First-principles data

HSE gives Y on the In site (YIn) in cubic indium(III) oxide (charge +1, spin 1/2, on the In site with 6 O at a mean 2.19 Å, about C2 symmetry, nucleus: O with 3 In at 2.15 to 2.26 Å, with the most spin, mean of 2 alike) a ¹⁷O principal hyperfine coupling constant (smallest in magnitude) of 29.7 MHz, a ¹⁷O A-tensor eigenvalue of intermediate magnitude of 30.5 MHz, a ¹⁷O principal hyperfine coupling constant (largest in magnitude) of -190 MHz and a core spin-polarisation contribution to A_iso(¹⁷O) of 64.3 MHz.